First-principles data

| Crystal | System | Functional | Remark | Mean interatomic distance of the C-Ta bonds to the surface [Å] | Mean interatomic distance of the N-Ta bonds to the surface [Å] | Mean Bader charge of the largest adsorbed fragment of a molecule [e] | μ_cell(inhibited) − μ_cell(uninhibited), positive for the positive end outward [e Å] |
|---|---|---|---|---|---|---|---|
| distorted cubic TaN(100), bare | inhibitor layer of pyridine (bound by pyridine → C5H4N* + ½ H2), lateral cell area 1.54 nm², 0.6 molecules per square nanometre | r2SCAN+rVV10 | its electronic state is in doubt; r2SCAN+rVV10's magnetism here may be an artefact | 2.22 | 2.20 | -0.65 | 0.25 |